Calculated properties

Formula & Method & Remark & Result \\
\hline
MoTe$_{2}$/MoS$_{2}$ heterobilayer & r²SCAN+rVV10 with HSE06 band edges & - & conduction band offset (MoTe$_{2}$ relative to MoS$_{2}$) 0.387 eV \\
HfSSe/PtTe$_{2}$ heterobilayer & r²SCAN+rVV10 with HSE06 band edges & unreliable, as it has next to no gap & conduction band offset (HfSSe relative to PtTe$_{2}$) -0.633 eV \\
ZrS$_{3}$/TeO$_{2}$ heterobilayer & r²SCAN+rVV10 with HSE06 band edges & - & conduction band offset (ZrS$_{3}$ relative to TeO$_{2}$) -1.68 eV \\
ZrSSe/PdS$_{2}$ heterobilayer & r²SCAN+rVV10 with HSE06 band edges & - & conduction band offset (ZrSSe relative to PdS$_{2}$) -0.901 eV \\
SnS2 on GeS & r²SCAN+rVV10 with HSE06 band edges & - & conduction band offset (SnS$_{2}$ relative to GeS) -1.70 eV \\
PtSeS/WSSe heterobilayer & r²SCAN+rVV10 with HSE06 band edges & - & conduction band offset (PtSeS relative to WSSe) -1.19 eV \\
MoTeS on PtSSe & r²SCAN+rVV10 with HSE06 band edges & - & conduction band offset (MoTeS relative to PtSSe) -0.746 eV \\
ZrS$_{2}$/MgAl$_{2}$S$_{4}$ heterobilayer & r²SCAN+rVV10 with HSE06 band edges & - & conduction band offset (ZrS$_{2}$ relative to MgAl$_{2}$S$_{4}$) -2.08 eV \\
PtSe$_{2}$/MoSTe heterobilayer & r²SCAN+rVV10 with HSE06 band edges & - & conduction band offset (PtSe$_{2}$ relative to MoSTe) -0.665 eV \\
ZrNBr/HfSeS heterobilayer & r²SCAN+rVV10 with HSE06 band edges & - & conduction band offset (ZrNBr relative to HfSeS) 0.309 eV \\
MoSeS/WS$_{2}$ heterobilayer & r²SCAN+rVV10 with HSE06 band edges & - & conduction band offset (MoSeS relative to WS$_{2}$) -0.554 eV \\
MoSSe on ZrSe2 & r²SCAN+rVV10 with HSE06 band edges & - & conduction band offset (MoSSe relative to ZrSe$_{2}$) 1.22 eV \\
PtSTe/MoSTe heterobilayer & r²SCAN+rVV10 with HSE06 band edges & - & conduction band offset (PtSTe relative to MoSTe) -0.378 eV \\
BiOI/MoO$_{3}$ heterobilayer & r²SCAN+rVV10 with HSE06 band edges & unreliable, as it has next to no gap & conduction band offset (BiOI relative to MoO$_{3}$) 1.26 eV \\
PtO2 on PbFI & r²SCAN+rVV10 with HSE06 band edges & - & conduction band offset (PtO$_{2}$ relative to PbFI) -0.632 eV \\
MoO$_{3}$/ZnPS$_{3}$ heterobilayer & r²SCAN+rVV10 with HSE06 band edges & unreliable, as it has next to no gap & conduction band offset (MoO$_{3}$ relative to ZnPS$_{3}$) -2.86 eV \\